We ran r²SCAN on an O atom (bonded to 3 In and 1 Zn; 2.95 Å from the defect) at an O vacancy (charge 0; the missing O was bonded to 3 In and 1 Zn; nearest metals In at 1.6 Å, In at 2.1 Å, In at 2.4 Å, Zn at 2.7 Å and In at 3.7 Å) in amorphous In-Zn oxide (In:Zn = 2:1) (remark: such values missed their lab check; a learned potential made the glass; it may ionize in a larger cell) and found that its ¹⁷O QCC (C_Q) is -1.29 MHz and its EFG asymmetry parameter η is 0.62.
When an O atom (neighbours Ga at 1.83 Å (which has 4 O), Zn at 1.96 Å (4 O), In at 2.13 Å (6 O); 2.18 Å from the defect) at an O vacancy holding one H (charge +1; as H on metal; the missing O was bonded to 1 In, 2 Ga and 1 Zn; nearest metals Ga at 2.0 Å, Zn at 2.1 Å, In at 2.3 Å, Ga at 2.4 Å and Ga at 3.4 Å) in amorphous In-Ga-Zn oxide (In:Ga:Zn = 2:3:1) is calculated with LAK on r2SCAN geometries (remark: such values missed their lab check; a learned potential made the glass; includes a lasting rearrangement of the glass), the ¹⁷O QCC (C_Q) is 4.36 MHz and the EFG asymmetry parameter η is 0.83.
When an O atom (bonded to 2 In and 2 Ga; 2.64 Å from the defect) at interstitial H (charge +1; as a hydroxyl; nearest metals Ga at 2.3 Å, Ga at 2.5 Å, Ga at 2.5 Å, Ga at 2.7 Å and Ga at 3.2 Å) in amorphous indium-gallium oxide (1:5 In:Ga) is calculated with LAK on r2SCAN geometries (remark: such values missed their lab check; a learned potential made the glass), the ¹⁷O QCC (C_Q) is -2.61 MHz.
When an O atom (bonded to 2 Ga and 2 Zn; 2.41 Å from the defect) at an O vacancy holding two H (charge 0; as two H on metals; the missing O was bonded to 2 Ga and 2 Zn; nearest metals Ga at 2.2 Å, Ga at 2.4 Å, Zn at 2.5 Å, Zn at 2.6 Å and Ga at 3.6 Å) in amorphous Ga-Zn oxide (Ga:Zn = 2:1) is calculated with LAK on r2SCAN geometries (remark: such values missed their lab check; a learned potential made the glass), the ¹⁷O QCC (C_Q) is 1.86 MHz.